A complex of a missing Ga atom and an interstitial F atom in hexagonal GaN (charge -1, spin 1/2, about C1 symmetry, nucleus: Ga with 4 N at 1.93 to 1.95 Å, 1.93 Å from the atom with the most spin) was studied in PBEsol on HSE06 geometries (remark: the isotropic part lacks core polarization), where its ⁶⁹Ga isotropic hyperfine coupling equals -71.2 MHz and its ⁶⁹Ga anisotropic hyperfine parameter b (A∥ = a + 2b) equals 2.93 MHz.
Within r²SCAN on HSE06 geometries, an Ir-for-Ga substitution in InGaZnO₄ (P2/m, No. 10) (Ga and Zn ordered in rows, charge +1, spin 1/2, about Cs symmetry, nucleus: Ga with 5 O at 1.89 to 2.23 Å, 3.16 Å from the atom with the most spin) (remark: the isotropic part lacks core polarization; in a test radical the isotropic part was over 25% off the all-electron value) is found to have a ⁶⁹Ga isotropic hyperfine coupling of -18.3 MHz and a ⁶⁹Ga anisotropic hyperfine parameter b (A∥ = a + 2b) of 0.28 MHz.
Within r²SCAN on HSE06 geometries, a C-for-O substitution in β-Ga₂O₃ (C2/m, No. 12) (charge +3, spin 1/2, on the O site with 3 Ga at a mean 1.91 Å, about C1 symmetry, nucleus: Ga with 3 O at 1.81 to 1.86 Å and 1 C at 2.01 Å, 2.01 Å from the atom with the most spin) (remark: this charge is never the stable one; the isotropic part lacks core polarization; in a test radical the isotropic part was over 25% off the all-electron value) is found to have a ⁶⁹Ga isotropic hyperfine coupling of 32.3 MHz and a ⁶⁹Ga anisotropic hyperfine parameter b (A∥ = a + 2b) of 15.4 MHz.
Within hybrid DFT (HSE06), interstitial N in zinc-blende GaAs (F-43m) (charge 0, spin 1/2, about C2v symmetry, nucleus: Ga with 1 N at 1.92 Å and 3 As at 2.42 to 2.56 Å, 3.01 Å from the atom with the most spin, mean of 2 alike) (remark: the isotropic part lacks core polarization) is found to have a ⁶⁹Ga isotropic hyperfine coupling of 140 MHz and a ⁶⁹Ga anisotropic hyperfine parameter b (A∥ = a + 2b) of 5.60 MHz.